hexagonal gold nickel oxide AuNiO2 [P63/mmc], on the lattice of AuRhO2; r²SCAN (remark: without LO-TO splitting); highest-frequency Γ mode without LO–TO splitting 534 1/cm